Computed values

With r²SCAN+SOC, we obtain for Pb4Mg2Se5Te (P-3m1) a ΔEf of -0.8 eV per atom.
With MS-PBEl, we obtain for Cr₄Fe₂AlGa (Pmmn, no. 59) an electronic DOS in a window of about ±0.4 eV centered on the Fermi energy of 0.715 states/eV per atom.